Formula  Functional  Remark  Log10 of the forward rate constant in s⁻¹ (200 °C)  Log10 of the forward rate constant in s⁻¹ (300 °C)  Log10 of the forward rate constant in s⁻¹ (400 °C)  Log10 of the backward rate constant in s⁻¹ (300 °C, per site at unit coverages)
surface reaction CH3C(CH2)CHC(CH3)CH2O_ads → CH3C(CH)CHC(CH3)CH2O_ads + H_ads on single-crystal Ru(0001)  harmonic transition-state theory on r2SCAN+rVV10//rev-vdW-DF2  the same calculation in rev-vdW-DF2 missed its lab check on barriers  10.1  10.7  11.2  4.7